an optimally tuned hybrid (PBE-based) gives Y3ScO6 (R-3) a tuned share of exact exchange at short range of 27.0 % and a spread of the Wannier function that it's tuned on of 1.19 Å².
DFT (r2SCAN) gives the (110) surface of Ag2HgGeTeS3 (Cm) a surface energy of 0.3 J/m2.
DFT (r2SCAN) predicts that rhombohedral Fe₃O₂(O₂)₃ (R3̄m, No. 166) (remark: the magnetic order is undecided) has a net moment of 0.5 μB/atom.
r2SCAN+DMFT at 600 K with a fixed double counting predicts that orthorhombic CoNi₂ (Immm, No. 71) (double counting: fixed, kelvin: 600) has a magnetic ions' share of the states at the poorer edge of the gap by DMFT, taken as 0 if there is no gap or a wide band sets it of 0.00 %.
DFT (r2SCAN) predicts that monoclinic SrMg₉Al₃(021) surface (C2/m, No. 12) has an adsorption energy of whole H2 in r2SCAN of -0.09 eV.
r2SCAN+rVV10 predicts that rhombohedral BaAl₂Sb₂O₇ (R32, No. 155) has a volume of 17 Å³/atom.
r2SCAN, harmonic gives tetragonal LiTi₄N₅ (I4/m, No. 87) a lowest optical phonon at Γ (negative if imaginary) by r2SCAN of 173 cm⁻¹, a highest phonon at Γ without the LO shift by r2SCAN of 614 cm⁻¹, a lowest phonon among the waves that double the cell (negative if imaginary) by r2SCAN of 142 cm⁻¹, a most imaginary phonon (negative, or 0 if there is none) by r2SCAN of 0 cm⁻¹, a top of the phonon spectrum by r2SCAN of 681 cm⁻¹ and a mean phonon frequency by r2SCAN of 416 cm⁻¹.
DFT (r2SCAN) predicts that X1-Sm₂SiO₅ has a bulk modulus of 129 GPa.